Crystal; Space group; System; Theory; Remark; Result
(100)-oriented orthorhombic TiIr5 surface; #65; 7.6-Å-thick slab; PBEsol; -; surface energy γ 3.39 J/m2
AcPtI; -; 2D sheet; HSE12; -; "theoretical largest spacing between adjacent energy levels near the Fermi level 1.018 eV; theoretical energy gap between occupied and unoccupied states 1.018 eV"
hexagonal Sr5As3; #193; silicon at the arsenic position, 1 out of 12; r²SCAN+D3(BJ)-ATM; -; ΔE_sub 2.25 eV
trigonal AuCu2InSn4; #164; -; LDA; -; average DOS within approximately ±0.2 eV of the Fermi level 0.432 states/eV per atom
orthorhombic Cu5PdAu6In4; #69; -; PET-OMAD-S (machine-learned potential); -; "polycrystalline shear modulus in the Voigt-Reuss-Hill approximation 22.09 GPa; VRH Young's modulus 62.60 GPa; maximum phonon frequency at Γ (simulation cell) 191.1 cm^-1; mixing enthalpy with respect to Pmmm Pd3Au3In2 and Pmmm Cu3Au3In2 -2.223 meV atom⁻¹; Poisson's ratio from the Hill-averaged bulk and shear moduli 0.417; v_L (polycrystal) 3.401 km s⁻¹"
orthorhombic Be2Cu4SiGeSe8; #44; -; PET-OMAD-S (machine-learned potential); -; "v_t (polycrystal) 2.328 km s⁻¹; elastic-constant Debye temperature T_D 287.2 K"
monoclinic Cu2SnTe3; #8; magnesium at the copper position, 1 out of 10; r²SCAN; -; ΔE_sub -1.06 eV
PdSe2; Pa-3; Mo substituting for Pd, 1 in 8; AM05; doubtful: it includes the strain energy of another functional's geometry; ΔE_sub -0.22 eV
(10-10)-oriented trigonal FeCo8Ni3 surface; #162; 3.7-Å-thick slab; PBEsol; -; total magnetic moment per atom 1.61 Bohr magnetons per atom
(010)-oriented orthorhombic V4NiGa surface; #65; 18.6-Å-thick slab; r²SCAN; -; surface energy γ 3.51 J/m2
tetragonal DyCuSb2; #129; -; PBEsol; -; "cell length a 4.294 Å; length of lattice vector c 9.501 Å; density 8.903 g/cm^3; nearest-neighbor distance averaged over all atoms 2.859 Å; min. internuclear distance 2.630 Å"
(100)-oriented monoclinic Nb2Se surface; #12; 6.9-Å-thick slab; MS0; -; work function 3.74 eV
monoclinic VCr3Mo2Ge2; #5; -; MACE-MPA-0 (machine-learned potential); -; V/N 13.5 Å^3/atom
trigonal InGaTe2; #156; thallium at the indium position (site 1 of 4), Tl doping level: 8.33%; HSE06+D3; -; "theoretical largest spacing between adjacent energy levels near the Fermi level 0.875 eV; theoretical energy gap between occupied and unoccupied states 0.875 eV"
monoclinic Ga3Al3N2P4; #6; neutral gallium-on-aluminum antisite defect (site 2 of 3), supercell size: 24 atoms; r²SCAN; -; largest displacement of a host atom 0.070 Å
(100)-oriented tetragonal BaRuP surface; #129; 6.0-Å-thick slab; r²SCAN+rVV10; -; work function 2.91 eV
Be2Zr; Cmmm; -; OFR2; -; average DOS within approximately ±0.4 eV of the Fermi level 0.688 states/eV per atom
orthorhombic RbVSe2; #70; neutral vanadium-site vacancy (site 1 of 2), supercell size: 32 atoms; PBEsol+DMFT; -; "largest lasting magnetic moment of any d shell in the paramagnetic regime 1.055 μ_B; max. instantaneous d moment 1.996 μ_B"
Cu3VSe4; P-43m; neutral H interstitial, 32-atom cell; rSCAN; -; "net spin magnetisation per cell 1 μ_B; largest atomic spin magnetic moment 0.931 μ_B"
SnTe3; P4/mmm; (110) surface, 12.6 Å film; r²SCAN; doubtful; work function 4.53 eV
ZrRhCuIn; -; (110) thin film, around 9 angstroms thick, outermost copper swapped out for silver; HSE06; -; average DOS within approximately ±0.2 eV of the Fermi level 0.510 states/eV per atom
YSc2Ni3; -; (110) thin film, around 9 angstroms thick, outermost scandium swapped out for titanium; PBEsol; -; "nearest-neighbor distance averaged over all atoms 2.456 Å; out-of-plane distance between the outermost atoms 7.366 Å; minimum distance d_min from a substitution site to any atom in the rest of the slab 2.308 Å"
cubic SrCuTiH6; #216; neutral titanium-on-strontium antisite defect, relative to the pure elements, supercell of 36 atoms; LDA; doubtful: it includes the strain energy of another functional's geometry; energy of formation 1.83 eV
triclinic Hf7ZrN8; #2; carbon at the nitrogen position (site 3 of 4), 1 out of 16; r²SCAN; -; ΔE_sub 1.03 eV